First-principles data

GW (G0W0@HSE06) gives GaMgO$_{4}$Y (space group Imma) (lattice parameters set to MgScGaO$_{4}$ values) a calculated bandgap energy of 5.83 eV.
r2SCAN+rVV10 predicts that Br$_{4}$OTlW (space group C2/m) ((100) biaxial strain, ε = -0.8%) has a lowest Γ-point phonon frequency excluding acoustic modes (imaginary reported as negative) of 38.70 cm-1.
GGA-PBEsol predicts that ScInN2 (space group Pmm2) has a lowest Γ-point phonon frequency excluding acoustic modes (imaginary reported as negative) of 94.81 cm-1, a mean clamped-ion dielectric constant of 9.562, a direction-averaged lattice contribution to the thermal conductivity at room temperature of 10.16 W/(m·K), a mean phonon thermal conductivity κ$_{ph}$ at room temperature, excluding phonon-isotope scattering of 10.17 W/(m·K) and a mean long-wavelength refractive index of 3.092.
mBEEF gives Co3NiRu4 (space group Im-3m) a DOS within ~0.2 eV of E$_{F}$ of 1.027 states/eV per atom, a degree of spin polarisation around E$_{F}$ of 24.67 % and a max. atomic spin moment m$_{s}$ of 1.941 μ_B.
HSEsol gives AsHgInSe (space group Cm) a calculated bandgap energy of 0.22 eV.
r²SCAN predicts that SnB (space group R3m) has a theoretical density of 6.358 g cm⁻³, an average distance from each atom to its closest neighbor of 2.164 Å, an a of 3.190 Å, a length of lattice vector c of 23.03 Å and a mean distance between the Sn site and its first-shell neighbors of 2.598 Å.
optB86b-vdW predicts that BaZrF6 (space group Cmme) (+1.5% biaxial strain in the (001) plane) has a calculated smallest direct gap of 6.625 eV.
LDA predicts that Co2Al2Si (space group P-3m1) has a mean atomic volume of 12.3 Å³/atom.
HSE predicts that In$_{2}$N$_{4}$ScY (space group P4mm) (under biaxial strain of +2% in the (001) plane, other dimensions fixed) (remark: without LO-TO splitting) has an ω$_{max}$(Γ) of 628 cm-1.
vdW-DF-cx gives AgTeF6 (space group Fm-3m) (+2.4% biaxial strain in the (111) plane, other dimensions held) a DOS within ~0.2 eV of E$_{F}$ of 0.181 states/eV per atom, a strain energy per atom of 6.325 meV/atom and a mean biaxial stress (tension positive) of 1.872 GPa.
r²SCAN predicts that CuFeGa$_{2}$Ir$_{2}$Ti$_{2}$ (space group P-4m2) has a calculated bandgap energy of 0.00 eV.
N12 gives Al$_{5}$AsPSb$_{3}$ (space group Imm2) (remark: doubtful: it includes the strain energy of another functional's geometry) a formation enthalpy of -0.12 eV atom⁻¹.